compound; symmetry; case; functional; remark; result
(010)-oriented Ta3Zr2Ge4 surface; P21/c; slab thickness = 3.5 Å; BEEF-vdW; -; electron work function 4.3 eV
At; Cmce; ultrathin sheet, 4-layer; r²SCAN+D3(BJ)-ATM; -; electron affinity χ 5.0 eV
(311)-oriented Ti3Sb surface; Pm-3m; slab thickness = 12.4 Å; r²SCAN; -; electronic density of states near the Fermi level (within about 0.2 eV) 1.129 states/eV per atom
FeAs4; C2/m; -; HSE06; -; theoretical bandgap energy 0.7 eV
K2NbSnO6; Fm-3m; neutral Sn vacancy, 40-atom cell, from the pure elements; HSE06; doubtful: it includes the strain energy of another functional's geometry; formation energy E_f 7.2 eV
(100)-oriented GaPd2Sc2 surface; Immm; slab thickness = 6.4 Å; HSE06; -; electronic density of states near the Fermi level (within about 0.2 eV) 0.551 states/eV per atom
SnFe2Sr3O9; P-3m1; -; LDA; doubtful: it includes the strain energy of another functional's geometry; E_form -2.4 eV/atom
Fe6Ti7; R-3m; -; SevenNet-0 (machine-learned potential); -; E_form -0.3 eV/atom
AgCr2S4; C2/m; -; PBEsol; -; magnetization M 0.7 Bohr magnetons per atom
Sc2HfB6; P6/mmm; neutral C interstitial, 27-atom cell, from the pure elements; rMS-RPBEl; doubtful: it includes the strain energy of another functional's geometry; formation energy E_f 3.7 eV
Ag13Pd3; Amm2; Zn_Pd center (next to 11 Ag and 1 Pd), 1 in every 6 substituted; PBEsol; -; ΔE_sub 0.0 eV
Bi4As4Se8TeS3; Pm; -; rev-vdW-DF2; -; "density 6.425 g/cm^3; mean NN distance 2.718 Å; lattice parameter a 6.878 Å; b lattice parameter 3.968 Å; lattice parameter c 19.02 Å; interaxial angle β in the conventional cell 97.39 degrees"
(100)-oriented ZnHg3Te4 surface; I-42m; slab thickness = 16.0 Å; HSE06; -; electron affinity χ 4.2 eV
BiNa2KBr6; R3; Zn_Na center (site 2 of 2), 1 in every 6 substituted; HISS; -; "theoretical maximum gap around the Fermi energy 2.525 eV; theoretical highest occupied to lowest unoccupied eigenvalue gap 1.295 eV; net magnetic moment of the simulation cell (spin only) 1 μ_B; largest local magnetic moment (spin contribution) 0.452 μ_B"
Ca2Ir2Ni; Immm; -; LDA; -; ΘD (elastic) 289.3 K
(100)-oriented CrLi2NaO4 surface; I-42m; slab thickness = 10.0 Å; HISS; -; magnetization M 0.1 Bohr magnetons per atom